First-principles data

With PBE+D3(BJ), we obtain for an isolated sheet of In₂SeS (space group R3m, rhombohedral) (2-layer-thick film) a m_e* of 0.19 m₀.

Calculations on the (110) surface of L10 NiFe (space group P4/mmm) (5.3 Å film) with DFT-PBEsol (remark: doubtful: it includes the strain energy of another functional's geometry) yield a surface energy σ of 2.7 J/m^2.

Calculations on a (110)-oriented SnS₂ surface (space group I4̄2d, tetragonal) (thickness t = 15.2 Å) with DFT-PBE yield a surface energy σ of 0.5 J/m^2.

Calculations on Sn₂GeSeTe₂ (space group P3m1, trigonal) with DFT-PBE yield a calculated largest energy gap near the Fermi level of 0.393 eV and a calculated E_LUMO − E_HOMO of 0.393 eV.

With DFT-PBE, we obtain for the (001) surface of Mg4ZnO5 (space group Immm) (7.5 Å film) an electron affinity of 3.1 eV.

With DFT-PBEsol, we obtain for a (001)-oriented NiWO₄ surface (space group P2/c, monoclinic) (thickness t = 4.9 Å) (remark: not the ground state) an average nearest-neighbor distance of 1.799 Å, a film thickness t from the outermost nuclear positions of 4.220 Å and a separation of the closest pair of atoms of 1.779 Å.

Calculations on Cu₃TeS₃Cl (space group Cm, monoclinic) (biaxially strained by +0.5% in the (112̄0) plane) with PBEsol0 yield a calculated largest energy gap near the Fermi level of 2.385 eV and a calculated E_LUMO − E_HOMO of 2.385 eV.

With DFT-PBEsol, we obtain for the (111) surface of L12 AlFe3 (space group Pm-3m) (8.3 Å film) a magnetization M of 1.6 μB per atom.

Calculations on a substitutional molybdenum impurity at the chromium site in C15 NbCr₂ (space group Fd3̄m, cubic) (substitution level 1/16) with DFT (LDA) (remark: doubtful) yield a N(E) within ~0.4 eV of E_F of 1.050 states/eV per atom.

With PBEsol+D3, we obtain for a (110) slab of orthorhombic tridymite (SiO₂) (space group C222₁, orthorhombic) (thickness t = 13.2 Å) an E_vac − E_VBM of 6.2 eV. In the lab, SiO2 (amorphous) shows an ionisation energy of 9.4 eV.

Calculations on the neutral oxygen interstitial in WGeSi (space group P4/nmm, tetragonal) (24-atom supercell, referenced to the pure elements) with DFT (LDA) (remark: doubtful: it includes the strain energy of another functional's geometry) yield an energy of formation of 3.7 eV.

Calculations on HfTiSi₄ (space group F222, orthorhombic) with DFT-PBE (remark: doubtful: it includes the strain energy of another functional's geometry) yield a formation energy of -0.5 eV/atom.